First-principles data

## triclinic C4 Mo1 Ta1 Zr2 [No. 1], H(i)^0 defect, 32-atom supercell
DFT-HSE06 results
N(E) within ~0.4 eV of EF: 0.233 states/eV per atom

## RuPtAl2 [P4/mmm]
MS-B86bl results
N(E) within ~0.4 eV of EF: 0.168 states/eV per atom

## tetragonal N1 Pt1 Sb1 Sr2 [No. 123]
HSEsol results
N(E) within ~0.4 eV of EF: 0.213 states/eV per atom

## tetragonal Nb2 V1 W1 [No. 123], Va(Nb)^0 defect, 32-atom supercell
r²SCAN+SOC results
remark: not the ground state; doubtful
N(E) within ~0.4 eV of EF: 1.189 states/eV per atom

## SrAgSi [P63/mmc], neutral Ag-on-Si antisite, 24-atom cell
DFT-r2SCAN results
N(E) within ~0.4 eV of EF: 0.528 states/eV per atom

## hexagonal Mg2 Pd3 Zr3 [No. 193], Mg(Zr)^0 defect, 32-atom supercell
DFT (LDA) results
N(E) within ~0.4 eV of EF: 0.781 states/eV per atom

## S8 Sn2 Ta1 Ti1, nanosheet
DFT-r2SCAN results
N(E) within ~0.4 eV of EF: 0.218 states/eV per atom

## tetragonal Al1 Mg2 Pt4 Si3 [No. 115], Al(Mg)^0 defect, 40-atom supercell
DFT (LDA) results
N(E) within ~0.4 eV of EF: 0.406 states/eV per atom

## tetragonal C5 Hf1 Nb1 Ti3 [No. 107], Y(Hf) defect, 1-in-5 replacement
MVS results
N(E) within ~0.4 eV of EF: 0.185 states/eV per atom

## hexagonal Mg14 Mn1 Y1 [No. 187]
DFT-HSE06 results
N(E) within ~0.4 eV of EF: 0.399 states/eV per atom
spin polarization near the Fermi level: -5.66 %
highest spin moment of any atom: 4.423 Bohr magnetons

## tetragonal Mn3 N2 [No. 139], Ca(Mn) defect (5-fold site), 1-in-24 replacement
DFT-PBEsol results
N(E) within ~0.4 eV of EF: 0.608 states/eV per atom
spin polarization near the Fermi level: 5.24 %
M_tot per cell: 2.894 Bohr magnetons
highest spin moment of any atom: 2.580 Bohr magnetons

## HfNi6Ge6 [P6/mmm]
BEEF-vdW results
N(E) within ~0.4 eV of EF: 0.581 states/eV per atom

## 6R-TaS2, Hf(Ta) defect (site 1 of 2), 1-in-8 replacement
DFT (LDA) results
remark: doubtful: the cells may differ in a second way, such as a distortion that only some of them made, so their differences needn't come from the stated change
N(E) within ~0.4 eV of EF: 0.466 states/eV per atom

## hexagonal Cu1 Lu1 Si1 [No. 194], Ca(Lu) defect, 1-in-8 replacement
DFT-PBEsol results
N(E) within ~0.4 eV of EF: 0.362 states/eV per atom

## hexagonal Au1 Cu6 Mn1 [No. 187], Mn(Cu)^0 defect (site 1 of 2), 24-atom supercell
HISS results
remark: not the ground state
N(E) within ~0.4 eV of EF: 0.237 states/eV per atom
spin polarization near the Fermi level: 0.36 %
M_tot per cell: 18.71 Bohr magnetons
highest spin moment of any atom: 4.510 Bohr magnetons

## cubic Ag3 Cr1 Se4 [No. 215], Cd(Ag) defect, 16.7% Cd-doped
r²SCAN+rVV10 results
N(E) within ~0.4 eV of EF: 0.426 states/eV per atom
spin polarization near the Fermi level: 37.38 %
M_tot per cell: 3.27 Bohr magnetons
highest spin moment of any atom: 2.250 Bohr magnetons

## cubic Co6 Nb1 Ti1 [No. 225], v(Nb)^0 defect, 32-atom supercell
DFT-PBEsol results
N(E) within ~0.4 eV of EF: 1.228 states/eV per atom
spin polarization near the Fermi level: -44.98 %
M_tot per cell: 21.15 Bohr magnetons
highest spin moment of any atom: 1.224 Bohr magnetons

## monoclinic In2 Ni6 Sb1 Sn1 [No. 3], Pb(In) defect (site 2 of 2), 1-in-6 replacement
DFT-r2SCAN results
N(E) within ~0.4 eV of EF: 0.572 states/eV per atom

## monoclinic Mo2 Ta2 W3 [No. 12], v(Ta)^0 defect, 28-atom supercell
HISS results
N(E) within ~0.4 eV of EF: 0.435 states/eV per atom

## MnCo3Ga2 [P4/mmm]
DFT (LDA) results
N(E) within ~0.4 eV of EF: 0.730 states/eV per atom
spin polarization near the Fermi level: 41.04 %
highest spin moment of any atom: 2.555 Bohr magnetons

## triclinic Ga5 In4 Zn1 [No. 1], Tl(Ga) defect (site 2 of 5), 1-in-15 replacement
DFT-PBEsol results
N(E) within ~0.4 eV of EF: 0.393 states/eV per atom

## rhombohedral Au1 Cu1 Rh2 Sc4 [No. 166], Pd(Cu) defect, 1-in-4 replacement
EV93 results
N(E) within ~0.4 eV of EF: 0.644 states/eV per atom

## monoclinic O5 P1 W1 [No. 15], Sb(P) defect, 1-in-4 replacement
r²SCAN+SOC results
remark: doubtful: the average over energy may be far from the value at the Fermi level itself, and can even change the other way
N(E) within ~0.4 eV of EF: 0.252 states/eV per atom

## YPd2Sb [P63/mmc], neutral B interstitial, 32-atom cell
DFT-PBEsol results
N(E) within ~0.4 eV of EF: 0.525 states/eV per atom

## cubic Sn2 Zn1 [No. 225]
vdW-DF3-opt1 results
remark: doubtful
N(E) within ~0.4 eV of EF: 0.334 states/eV per atom

## monoclinic Cu8 Mg3 Zn1 [No. 8]
rMS-RPBEl results
N(E) within ~0.4 eV of EF: 0.368 states/eV per atom

## rhombohedral In1 O1 Sc3 [No. 166]
HISS results
N(E) within ~0.4 eV of EF: 0.599 states/eV per atom

## L10 TaIr, Nb(Ta) defect, 25% Nb-doped
DFT-PBEsol results
N(E) within ~0.4 eV of EF: 0.765 states/eV per atom

## orthorhombic Lu2 Pd6 Sc3 Y1 [No. 71]
DFT-PBEsol results
N(E) within ~0.4 eV of EF: 0.661 states/eV per atom
highest Γ-point phonon frequency of the simulation cell: 221.5 cm^-1
YScPd2–LuScPd2 mixing energy (Fm-3m endmembers as reference): 0.472 meV atom⁻¹

## Heusler FeCo2Ga
MS-PBEl results
N(E) within ~0.4 eV of EF: 0.380 states/eV per atom
spin polarization near the Fermi level: 13.59 %
highest spin moment of any atom: 2.808 Bohr magnetons

## monoclinic Ca1 Cu6 Mg6 [No. 12], v(Cu)^0 defect (site 2 of 2), 26-atom supercell
HSE12s results
N(E) within ~0.4 eV of EF: 0.354 states/eV per atom

## tetragonal Ir1 Ru1 Si2 Sr1 [No. 119], Pt(Ru) defect, 1-in-5 replacement
OFR2 results
N(E) within ~0.4 eV of EF: 0.347 states/eV per atom